Computed values

the gas-phase protolysis Si(CH3)4 + CH3C(O)OH → Si(CH3)3(OC(CH3)(O)) + CH4 was studied in transition-state theory with Eckart tunneling on ωB97M-V//ωB97X-D3(BJ) (remark: this method missed its lab check on rates), where its log10(k∞/k_coll) at 100 °C equals -28.4, its log10(k∞/k_coll) at 200 °C equals -23.7, its log10(k∞/k_coll) at 300 °C equals -20.5 and its log10(k∞/k_coll) at 400 °C equals -18.3.
Within transition-state theory with Eckart tunneling on ωB97M-V//ωB97X-D3(BJ), the vapor-phase conversion of SiF4 and SiH2Cl2 into SiHF3 and SiHCl2F by exchange of ligands (remark: not checked against measurements) is found to have a log10(k∞/k_coll) at 100 °C of -28.4, a log10(k∞/k_coll) at 200 °C of -23.4, a log10(k∞/k_coll) at 300 °C of -20.1 and a log10(k∞/k_coll) at 400 °C of -17.8.
Within transition-state theory with Eckart tunneling on ωB97M-V//ωB97X-D3(BJ), the insertion reaction SiH(CH3)3 + SiHCl → CH3SiH(CH3)SiHClCH3 in the gas phase (remark: this method missed its lab check on rates; may be far slower at low pressure) is found to have a log10(k∞/k_coll) at 100 °C of -16.1, a log10(k∞/k_coll) at 200 °C of -13.9, a log10(k∞/k_coll) at 300 °C of -12.5 and a log10(k∞/k_coll) at 400 °C of -11.4.
the gas-phase reaction Ru(C2H5)Cp(CO)2 + cyclo[OSiH2OSiH2OSiH2OSiH2] → Ru(OSiH2OSiH2OSiH2OSiH2CH2CH3)Cp(CO)2 (second reactant: a molecular model of a siloxane ring of four Si; surface modeled: silica) was studied in transition-state theory with Eckart tunneling on ωB97M-V//ωB97X-D3(BJ) (remark: not checked against measurements), where its log10(k∞/k_coll) at 100 °C equals -38.6, its log10(k∞/k_coll) at 200 °C equals -32.0, its log10(k∞/k_coll) at 300 °C equals -27.7 and its log10(k∞/k_coll) at 400 °C equals -24.6.
Within transition-state theory with Eckart tunneling on ωB97M-V//ωB97X-D3(BJ), the gas-phase abstraction Ru(CH2CHCH2)2(cod) + H → Ru(cyclo[CH2CH2CHCHCH2CHCHCH])(CH2CHCH2)2 + H2 (cod: 1,5-cyclooctadiene) (remark: not checked against measurements) is found to have a log10(k∞/k_coll) at 100 °C of -4.1, a log10(k∞/k_coll) at 200 °C of -3.7, a log10(k∞/k_coll) at 300 °C of -3.4 and a log10(k∞/k_coll) at 400 °C of -3.2.
the gas-phase protolysis Ru(EtCp)(dmpd) + HCOOH → Ru(HCOO)(dmpd) + EtCpH (EtCpH: 1-ethylcyclopentadiene, dmpd: 2,4-dimethylpentadienyl) was studied in transition-state theory with Eckart tunneling on ωB97M-V//ωB97X-D3(BJ) (remark: this method missed its lab check on rates), where its log10(k∞/k_coll) at 100 °C equals -28.0, its log10(k∞/k_coll) at 200 °C equals -23.3, its log10(k∞/k_coll) at 300 °C equals -20.2 and its log10(k∞/k_coll) at 400 °C equals -18.0.
the vapor-phase conversion of SiH(CH3)3 and CH3 into Si(CH3)3 and CH4 by an abstraction mechanism was studied in transition-state theory with Eckart tunneling on ωB97M-V//ωB97X-D3(BJ), where its log10(k∞/k_coll) at 100 °C equals -8.4, its log10(k∞/k_coll) at 200 °C equals -7.4, its log10(k∞/k_coll) at 300 °C equals -6.8 and its log10(k∞/k_coll) at 400 °C equals -6.3.
Within transition-state theory with Eckart tunneling on ωB97M-V//ωB97X-D3(BJ), the gas-phase proton-transfer reaction MoOCl3I + HI → MoOCl2I2 + HCl (remark: this method missed its lab check on rates) is found to have a log10(k∞/k_coll) at 100 °C of -12.3, a log10(k∞/k_coll) at 200 °C of -10.7, a log10(k∞/k_coll) at 300 °C of -9.6 and a log10(k∞/k_coll) at 400 °C of -8.8.
Within transition-state theory with Eckart tunneling on ωB97M-V//ωB97X-D3(BJ), the gas-phase abstraction Sc(Me-amd)Cp2 + H → Sc(CH3NC(CH2)NCH3)Cp2 + H2 (Me-amd: N,N'-dimethylacetamidinate) (remark: not checked against measurements) is found to have a log10(k∞/k_coll) at 100 °C of -6.9, a log10(k∞/k_coll) at 200 °C of -6.1, a log10(k∞/k_coll) at 300 °C of -5.5 and a log10(k∞/k_coll) at 400 °C of -5.1.